* Li2GeWO6 (R3): a learned potential, harmonic, on a structure that the potential relaxed and DFT didn't lowest optical phonon at Γ (negative if imaginary) by a learned potential 181 cm⁻¹, highest phonon at Γ without the LO shift by a learned potential 932 cm⁻¹, lowest phonon among the waves that double the cell (negative if imaginary) by a learned potential 95 cm⁻¹, most imaginary phonon (negative, or 0 if there is none) by a learned potential 0 cm⁻¹, top of the phonon spectrum by a learned potential 941 cm⁻¹, mean phonon frequency by a learned potential 411 cm⁻¹
* AuCuTe (Cmcm), element: Te: a learned potential, harmonic, on a structure that the potential relaxed and DFT didn't lowest optical phonon at Γ (negative if imaginary) by a learned potential 32 cm⁻¹, highest phonon at Γ without the LO shift by a learned potential 213 cm⁻¹, lowest phonon among the waves that double the cell (negative if imaginary) by a learned potential -11 cm⁻¹, most imaginary phonon (negative, or 0 if there is none) by a learned potential -11 cm⁻¹, top of the phonon spectrum by a learned potential 223 cm⁻¹
* Sc4OSe5 (C2/m), element: O: a learned potential, harmonic, on a structure that the potential relaxed and DFT didn't lowest optical phonon at Γ (negative if imaginary) by a learned potential 76 cm⁻¹, highest phonon at Γ without the LO shift by a learned potential 803 cm⁻¹, lowest phonon among the waves that double the cell (negative if imaginary) by a learned potential 33 cm⁻¹, most imaginary phonon (negative, or 0 if there is none) by a learned potential 0 cm⁻¹, top of the phonon spectrum by a learned potential 887 cm⁻¹, mean phonon frequency by a learned potential 194 cm⁻¹
* OsHf2Ge2 (P4/mbm), element: Ge: a learned potential, harmonic, on a structure that the potential relaxed and DFT didn't lowest optical phonon at Γ (negative if imaginary) by a learned potential -46 cm⁻¹, highest phonon at Γ without the LO shift by a learned potential 296 cm⁻¹, lowest phonon among the waves that double the cell (negative if imaginary) by a learned potential 35 cm⁻¹, most imaginary phonon (negative, or 0 if there is none) by a learned potential -46 cm⁻¹, top of the phonon spectrum by a learned potential 307 cm⁻¹
* PdOsAs4 (Fdd2): PET-MAD, harmonic (on a structure that the potential relaxed and DFT didn't) lowest optical phonon at Γ (negative if imaginary) by a learned potential 110 cm⁻¹, highest phonon at Γ without the LO shift by a learned potential 316 cm⁻¹, lowest phonon among the waves that double the cell (negative if imaginary) by a learned potential 69 cm⁻¹, most imaginary phonon (negative, or 0 if there is none) by a learned potential 0 cm⁻¹, top of the phonon spectrum by a learned potential 316 cm⁻¹, mean phonon frequency by a learned potential 187 cm⁻¹
* MgIrGe (Pnma), element: Ge: a learned potential, harmonic, on a structure that the potential relaxed and DFT didn't lowest optical phonon at Γ (negative if imaginary) by a learned potential 70 cm⁻¹, highest phonon at Γ without the LO shift by a learned potential 296 cm⁻¹, lowest phonon among the waves that double the cell (negative if imaginary) by a learned potential 38 cm⁻¹, most imaginary phonon (negative, or 0 if there is none) by a learned potential 0 cm⁻¹, top of the phonon spectrum by a learned potential 314 cm⁻¹, mean phonon frequency by a learned potential 180 cm⁻¹
* NiTa2H2 (I-4), element: H: a learned potential, harmonic, on a structure that the potential relaxed and DFT didn't lowest optical phonon at Γ (negative if imaginary) by a learned potential 82 cm⁻¹, highest phonon at Γ without the LO shift by a learned potential 1492 cm⁻¹, lowest phonon among the waves that double the cell (negative if imaginary) by a learned potential 71 cm⁻¹, most imaginary phonon (negative, or 0 if there is none) by a learned potential 0 cm⁻¹, top of the phonon spectrum by a learned potential 1494 cm⁻¹, mean phonon frequency by a learned potential 599 cm⁻¹
* IrNiNa2H6 (Fm-3m), element: H: PET-OMat, harmonic, on a structure that the potential relaxed and DFT didn't lowest optical phonon at Γ (negative if imaginary) by a learned potential 200 cm⁻¹, highest phonon at Γ without the LO shift by a learned potential 1728 cm⁻¹, lowest phonon among the waves that double the cell (negative if imaginary) by a learned potential 90 cm⁻¹, most imaginary phonon (negative, or 0 if there is none) by a learned potential 0 cm⁻¹, top of the phonon spectrum by a learned potential 1728 cm⁻¹, mean phonon frequency by a learned potential 642 cm⁻¹
* NiYCaH5 (I4mm), element: H: a learned potential, harmonic, on a structure that the potential relaxed and DFT didn't lowest optical phonon at Γ (negative if imaginary) by a learned potential 137 cm⁻¹, highest phonon at Γ without the LO shift by a learned potential 1645 cm⁻¹, lowest phonon among the waves that double the cell (negative if imaginary) by a learned potential 74 cm⁻¹, most imaginary phonon (negative, or 0 if there is none) by a learned potential 0 cm⁻¹, top of the phonon spectrum by a learned potential 1649 cm⁻¹, mean phonon frequency by a learned potential 670 cm⁻¹
* Li2WO4 (P212121): a learned potential, harmonic, on a structure that the potential relaxed and DFT didn't lowest optical phonon at Γ (negative if imaginary) by a learned potential 63 cm⁻¹, highest phonon at Γ without the LO shift by a learned potential 930 cm⁻¹, lowest phonon among the waves that double the cell (negative if imaginary) by a learned potential 43 cm⁻¹, most imaginary phonon (negative, or 0 if there is none) by a learned potential 0 cm⁻¹, top of the phonon spectrum by a learned potential 930 cm⁻¹, mean phonon frequency by a learned potential 411 cm⁻¹
* Se2Br2 (Aea2): PET-MAD, harmonic (on a structure that the potential relaxed and DFT didn't) lowest optical phonon at Γ (negative if imaginary) by a learned potential 11 cm⁻¹, highest phonon at Γ without the LO shift by a learned potential 307 cm⁻¹, lowest phonon among the waves that double the cell (negative if imaginary) by a learned potential -18 cm⁻¹, most imaginary phonon (negative, or 0 if there is none) by a learned potential -18 cm⁻¹, top of the phonon spectrum by a learned potential 307 cm⁻¹
* Lu3Si5H (P-62m), element: Si: a learned potential, harmonic, on a structure that the potential relaxed and DFT didn't lowest optical phonon at Γ (negative if imaginary) by a learned potential 100 cm⁻¹, highest phonon at Γ without the LO shift by a learned potential 1013 cm⁻¹, lowest phonon among the waves that double the cell (negative if imaginary) by a learned potential 72 cm⁻¹, most imaginary phonon (negative, or 0 if there is none) by a learned potential 0 cm⁻¹, top of the phonon spectrum by a learned potential 1019 cm⁻¹, mean phonon frequency by a learned potential 290 cm⁻¹